First-principles data

Formula, Space group, System, Functional, Remark, Result
an α-In2Se3-type monolayer of Ga2S3, -, "at -1% biaxial strain, relaxed from a polar start, fourfold metal below and sixfold above", PBEsol, not checked against measurements, VB edge position relative to E_vac on the upper side -6.712 eV; conduction band minimum relative to the top vacuum level -4.993 eV
amorphous Si3N4 surface with 4.3 NH2 nm⁻² and 4.3 NH nm⁻², -, "reaction N-H* + Mo(MeCp)(CO)2(NO) → N-Mo(CO)2(NO)* + MeCpH (Mo(MeCp)(CO)2(NO) = dicarbonyl(methylcyclopentadienyl)(nitrosyl)molybdenum) at a full inhibitor layer of acetic acid (bound by AcOH + NH2* → C2H3O2* + NH3; 4.3 per nm²), less one molecule per cell,, cell footprint 1.16 nm², gas pressure set to 10 Pa", transition-state theory on ωB97M-V//r2SCAN+rVV10, not checked against measurements; its edge-sharing tetrahedra may be unusually reactive; one patch of a glass that a learned potential made; the slab has a lower form; with estimated vibrations, "log10 of the site-normalized net reaction rate in s⁻¹ at 150 °C, with competing channels neglected -22.3; log10 of the site-normalized net reaction rate in s⁻¹ at 250 °C, with competing channels neglected -18.5; log10 of the site-normalized net reaction rate in s⁻¹ at 350 °C, with competing channels neglected -15.9"
ordered InAs0.25P0.75, P-43m, "interstitial ruthenium, ordered phase of the alloy", DD-RSH-CAM, a lower state may be missing; this method missed its lab check on levels, "ZPL for capture of a valence-band hole (initial charge state 0) 0.94 eV; relaxation energy E_rel (hole capture, initial charge 0) 0.30 eV; average phonon energy for hole capture in charge state 0 16 meV; lower bound on the Huang–Rhys factor S for hole capture in charge state 0 19.0; classical activation barrier to radiationless hole capture at a centre of charge 0 0.35 eV; vertical emission energy for radiative hole capture by the 0 state 0.64 eV"
InAs (space group F-43m) doped with 6.6×10²⁰ cm⁻³ Be occupying 3.7% of the In sublattice, -, "periodic doping, neutral charge state, lattice vectors held at pristine r2SCAN+rVV10 values, SOC off", r2SCAN, the same calculation in HSE06 missed its lab check, calculated shift in bandgap energy from the undoped to the doped crystal (host-like band edges) 0.048 eV
Ta(NH2)I3 on N-terminated ε-TaN(10-11), -, -, r2SCAN+rVV10//rev-vdW-DF2, "the same calculation in rev-vdW-DF2 missed its lab check; some starts fell apart, so it may be short-lived", "E_f (vs. Ta(s), HI(g), NH3(g), H2(g)) -8.13 eV"
4H-silicon carbide, -, "interstitial gold, M_tot = 0 μ_B at q = +1, M_tot = 1 μ_B at q = 0, metastable state at q = +1", r2SCAN, "one charge is never the lowest (negative U); such barriers missed their lab check, and real ones can be far lower", Marcus barrier for electron capture in charge state +1 0.07 eV; classical hole capture barrier at charge 0 from the configuration coordinate diagram 0.76 eV; hole capture barrier from Marcus theory (initial charge state 0) 0.28 eV
clean ZnO(10-10) (wurtzite), -, "reaction Hf(NMe2)4 → Hf(NMe2)3* + NMe2* (dissociative adsorption), 1.34 nm² surface cell", r2SCAN+rVV10, crowded by its periodic images; the saddle covers only a later part of the step, Bader atomic charge Q(Zn) of the reacting atom in the transition-state structure 1.22 e; Bader atomic charge Q(O) of the reacting atom in the transition-state structure -1.31 e; Bader atomic charge Q(Hf) of the reacting atom in the transition-state structure 2.53 e; Bader atomic charge Q(N) of the reacting atom in the transition-state structure -1.18 e
monoclinic HfO2, P21/c, "vacancy of O next to interstitial H, charge +1, at a 3-fold site of O, C1 symmetry, atom: the defect's H, with 3 Hf and 2 O as neighbours", r2SCAN, the H fills the vacancy, highest single-atom vibrational wavenumber with all other atoms frozen 1336 cm-1; Einstein-oscillator wavenumber ν̃_E for one atom vibrating along its second-stiffest axis in an otherwise rigid lattice 1095 cm-1; single-atom vibrational frequency in the softest direction with all other atoms frozen 753 cm-1
reaction MoO(PhEt)* → MoO* + PhEt* on Mo(321), -, PhEt: ethylbenzene, harmonic transition-state theory on rev-vdW-DF2, this method missed its lab check on barriers, "log₁₀ of the forward rate constant k_f (s⁻¹) at 200 °C 4.3; log₁₀ of the forward rate constant k_f (s⁻¹) at 300 °C 5.8; log₁₀ of the forward rate constant k_f (s⁻¹) at 400 °C 6.8; lg(k_rev/s⁻¹) at 300 °C, site-normalised, unit coverages 6.2"
gaseous PtOCl2(CO), -, -, ωB97M-V//ωB97X-D3(BJ), "the singlet is spin-contaminated, so the true gap may be twice this; strong spin-orbit coupling is left out", singlet energy relative to the triplet 37.9 kJ mol⁻¹
"ZrO2 in the polar orthorhombic Pca2_1 structure with Y replacing 3.12% and Ga replacing 3.12% of the cations, charge-balanced by vacancies on 1.56% of the O sites", -, "stress-free boundary conditions, one quasirandom Zr30YGaO63 simulation cell, whole-cell polarization switching that swaps polar and spacer layers", PBEsol, not checked against measurements, "barrier height for polarization switching 29.3 meV per formula unit; ΔE(reversed − initial), same dopant site occupancy 13.3 meV per formula unit; half of the polarisation reversal 2P_s along the c-axis 48.4 μC/cm²"
gaseous RuO2, -, name: ruthenium dioxide, ωB97M-V//ωB97X-D3(BJ), -, ΔE_elec(triplet − singlet) 0.65 eV
gas-phase ligand exchange between PtCl2(CO)2 and BH3 to form PtHCl(CO)2 and BH2Cl, -, -, r2SCAN-D4//ωB97X-D3(BJ), not checked against measurements, reaction enthalpy ΔH_r (298 K) -72.9 kJ mol⁻¹
2×1 reconstruction of the clean Si(001) surface, -, "reaction SiH3CH3(g) → SiH2CH3* + H* (dissociative adsorption; SiH2CH3 goes to the P atom and H to the Si atom) at the two atoms of one dimer (bare Si and bare P), 2.36 nm² surface cell", HSE06-D3(BJ)//r2SCAN+rVV10, not checked against measurements; its electronic state is in doubt, ΔE_ads before reaction (negative if bound) -0.32 eV; ΔE_rxn from the separated reactants to the product -1.81 eV
ZrCo3B2, P6/mmm, -, r2SCAN+SOC, not checked against measurements; the lattice has imaginary phonons at 295 K in one or more functionals, Sharvin conductance per unit area through the (0001) plane 1.11 ×10¹⁵ S/m²; Sharvin conductance per unit area through the (10-10) plane 0.411 ×10¹⁵ S/m²; Sharvin conductance per unit area through the (11-20) plane 0.406 ×10¹⁵ S/m²; Sharvin conductance per unit area through the (10-11) plane 0.958 ×10¹⁵ S/m²; direction-averaged specific Sharvin conductance 0.714 ×10¹⁵ S/m²
S substituting for Al at the (112)[1-10] symmetric tilt grain boundary in θ-CuAl2, -, "most stable site, one solute atom per 0.83 nm²", r2SCAN, -, d_min(S-Al) at the S solute 2.24 Å; d_min(S-Cu) at the S solute 2.46 Å; Voronoi volume of the S solute 16.0 Å^3
gaseous MoCp2(OMe)2, -, name: bis(cyclopentadienyl)dimethoxomolybdenum, ωB97M-V//ωB97X-D3(BJ), -, cation relaxation energy (E_relaxed − E_neutral geometry) -0.39 eV
single Si adatom on the Ru/Si-terminated surface of the CsCl-type RuSi(110) slab, -, unreconstructed, PBEsol + transition-state theory with r2SCAN vibrations, the same calculation in r2SCAN missed its lab check on pure metals' adatoms, "base-10 logarithm of the defect diffusion coefficient (cm²/s) parallel to [001] at 300 °C -7.2; decimal logarithm of the thickness-weighted surface mass diffusivity δD in cm³/s at 100 °C, [001] direction, in the stoichiometric crystal -21.9; decimal logarithm of the thickness-weighted surface mass diffusivity δD in cm³/s at 300 °C, [001] direction, in the stoichiometric crystal -18.0; decimal logarithm of the thickness-weighted surface mass diffusivity δD in cm³/s at 400 °C, [001] direction, in the stoichiometric crystal -17.0"
amorphous InGaZnO4 (cooled at 270 K/ps), -, "O atom (bonded to 1 In and 3 Ga; 3.76 Å from the defect) at an O vacancy holding one H (charge +1; as H on metal; the missing O was bonded to 1 In, 1 Ga and 1 Zn; nearest metals Ga at 2.0 Å, In at 2.1 Å, Zn at 2.7 Å, In at 3.1 Å and Ga at 3.4 Å)", LAK on r2SCAN geometries, such values missed their lab check; a learned potential made the glass, oxygen-17 quadrupolar coupling C_Q 2.09 MHz
extra Ga atom in porous organosilicate glass (SiCOH) with two methyl groups to three Si, -, E_F at midgap, DD-PBE0 on r2SCAN geometries, not checked against measurements; the glass is a bond-switching model, q of the most stable charge state 1 e
"amorphous multicomponent oxide with In, Ga and Zn cations in a mole ratio of 1:1:4", -, "O atom (bonded to 2 In and 2 Zn; 3.51 Å from the defect) at an O vacancy (charge +2; the missing O was bonded to 2 In and 2 Zn; nearest metals Zn at 2.4 Å, In at 2.4 Å, In at 2.4 Å, Zn at 2.9 Å and Zn at 3.4 Å)", r2SCAN, "not checked against measurements; a learned potential made the glass; without the cell's charged background, about 0.2 eV higher per unit of positive charge; with the core hole its sign may differ", "O 1s binding energy shift in the initial-state approximation, relative to the O mean in the pristine film 0.28 eV; O 1s binding energy shift without final-state effects, relative to the same atom in the absence of the defect 0.31 eV"
Al2O3 film on the Al0.25Ga0.75N(0001) substrate, -, O atom (bonded to 2 Al at 1.69 to 1.74 Å with an angle of 130°; 3.0 Å from the defect's centre; 1.2 Å into the amorphous Al2O3 from the interface at the N face (000-1) of Al0.25Ga0.75N) at an O vacancy (charge +2; 3.9 Å into the amorphous Al2O3 from the interface at the N face (000-1) of Al0.25Ga0.75N) in a stack, HSE06 ΔSCF, atoms' shifts narrowly missed their lab check; one small model of the interface; the glass has partly ordered; includes a wider rearrangement of the stack; atoms move off their sites, change in the same atom's O 1s binding energy on introducing the defect -1.31 eV
clean (111) facet of Cu, -, "reaction Hf(NEtMe)4 → Hf(NEtMe)3* + NEtMe* (Hf(NEtMe)4 = tetrakis(ethylmethylamido)hafnium) at a full inhibitor layer of 3-hexyne (bound by hexyne → C6H9* + ½ H2; 2.7 per nm²), 1.48 nm² supercell", r2SCAN+rVV10, not checked against measurements, reaction energy from the separated reactants to the adsorbed products 1.09 eV
Cu3Al, Pmmn, "Cu-rich by 0.2 at.%, lattice parameter a smaller than b", r2SCAN + transition-state theory with r2SCAN vibrations, this method missed its lab check on diffusion in compounds; leaves out a mechanism that could be faster; a lower path may exist, "diffusion activation energy Q of Cu along [100] for net transport, not tracer diffusion, at 300 °C 2.01 eV; log10 of the mass-transport (non-tracer) diffusion coefficient of Cu along the a axis in cm²/s at 100 °C -28.1; log10 of the mass-transport (non-tracer) diffusion coefficient of Cu along the a axis in cm²/s at 300 °C -18.6; log10 of the mass-transport (non-tracer) diffusion coefficient of Cu along the a axis in cm²/s at 400 °C -16.0; pre-exponential factor of the net-transport (not tracer) diffusion coefficient of Cu along a 0.1 cm²/s; ΔV* for Cu diffusion ∥ a (net transport, not tracer) 0.86 atomic volumes"